Within DFT (PBEsol), a (10-10) slab of SrLa2 in No. 164 (16.4 Å film) is found to have a surface energy per unit area of 0.66 J/m². A (001) slab of CuGaOS in No. 14 (14.7 Å film) was studied in PET-OMat-S (machine-learned potential), where its surface energy per unit area equals 0.55 J/m². A (100) slab of Ga3NAsSb in No. 44 (3.7 Å film) was studied in DFT (PBEsol), where its surface energy per unit area equals 0.42 J/m². Within r2SCAN+rVV10, a (11-20) slab of Sc4ZnC2Bi in No. 187 (6.7 Å film) (remark: doubtful: it includes the strain energy of another functional's geometry) is found to have a surface energy per unit area of 1.37 J/m². Within MS1, the (10-10) surface of MoCo2 in P63/mmc (8.0 Å film) (remark: doubtful: it includes the strain energy of another functional's geometry) is found to have a surface energy per unit area of 2.62 J/m². A (11-20) slab of PbSnTe2 in No. 160 (6.6 Å film) was studied in DFT (PBEsol), where its surface energy per unit area equals 0.33 J/m². A (100) slab of BaCdAsF in No. 129 (10.9 Å film) was studied in DFT (PBEsol), where its surface energy per unit area equals 0.68 J/m². Within DFT (PBEsol), a (110) slab of TiVAl2 in No. 123 (7.7 Å film) is found to have a surface energy per unit area of 1.91 J/m². Within DFT (PBEsol), a (10-10) slab of Nb4V2C3 in No. 157 (13.7 Å film) is found to have a surface energy per unit area of 3.27 J/m². Within PBEsol+D3(BJ), the (10-10) surface of SrAu2Cu in R-3m (7.7 Å film) (remark: doubtful: it includes the strain energy of another functional's geometry) is found to have a surface energy per unit area of 1.42 J/m². A (100) slab of ordered Hg0.75Zn0.25Se in No. 121 (9.0 Å film) was studied in PET-MAD-S 1.6 (machine-learned potential), where its surface energy per unit area equals 0.43 J/m². A (110) slab of NaAlSe2 in No. 122 (7.0 Å film) was studied in PET-OMat-S (machine-learned potential), where its surface energy per unit area equals 0.39 J/m². Within r2SCAN+D3(BJ)+SOC, a (101) slab of LaCu2Zn4 in No. 139 (4.0 Å film) is found to have a surface energy per unit area of 1.63 J/m². The (11-20) surface of PbHfO3 in R-3 (11.0 Å film) was studied in r2SCAN meta-GGA, where its surface energy per unit area equals 0.82 J/m². A (11-20) slab of rhombohedral NiS (4.7 Å film) was studied in PET-OMat-S (machine-learned potential), where its surface energy per unit area equals 0.56 J/m². A (010) slab of Au3Ge2 in No. 2 (15.8 Å film) was studied in PET-OMat-S (machine-learned potential), where its surface energy per unit area equals 0.43 J/m².